Q: What does PBE+D3(BJ) give for a neutral Se vacancy defect (site 1 of 2) in S2 Se2 Sn1 Ti1 [P3m1, trigonal] (calculated in a cell of 24 atoms)?
A: The average outward displacement of the defect's nearest neighbors is 0.238 Å and the maximum atomic displacement in the host lattice is 0.244 Å.